With r2SCAN meta-GGA, we obtain for Mg2Ga2O5 (C2/m) a volume per atom of 10.0 Å^3/atom. With r2SCAN meta-GGA, we obtain for K2MgSe2 (Ibam) an ε_∞ of 3.52.